DFT results

When CaLa2MgCo in P4/mmm is calculated with DFT (r2SCAN), the formation enthalpy is 0.00 eV/atom.
We ran DFT (r2SCAN) on tetragonal Rh6MoSc in No. 123 and found that its formation enthalpy is -0.48 eV/atom.
When tetragonal NpCsF8 in No. 129 is calculated with DFT (r2SCAN), the formation enthalpy is -2.96 eV/atom.
We ran DFT (r2SCAN) on tetragonal NpTlK2F8 in No. 119 and found that its formation enthalpy is -3.21 eV/atom.